Compound & Symmetry & Functional & Result \\
\hline
Ca(N3)2 & Fddd & r2SCAN & E(VB) − E(VB−1) 0.00 eV \\
Y2ScGa9 & P4/mmm & r2SCAN & average Y Bader charge 1.47 e; average Sc Bader charge 1.42 e; average Ga Bader charge -0.48 e \\